Calculated properties

Within HSE06, Hg on Al's site in alpha-Al2O3 (R-3c) (charge +1, spin 1, about C3 symmetry) is found to have a net spin on all the Al atoms of -0.02 electrons, a net spin on all the Hg atoms of 0.42 electrons and a net spin on all the O atoms of 1.60 electrons.

The Be_Al-Va_Al associate in w-aluminium nitride (Q = -1, S = 3/2, point group ~Cs) was studied in PBEsol on HSE06 geometries (remark: a state with opposed spins is lower; the ground state is unsure), where its net spin on all the Al atoms equals 0.07 electrons, its net spin on all the Be atoms equals 0.00 electrons and its net spin on all the N atoms equals 2.93 electrons.